Calculated properties

Task: estimate the PBE result for the (11-20) strontium subnitride surface in R-3m (5.7 Å thick).
Answer: workfunction 2.09 eV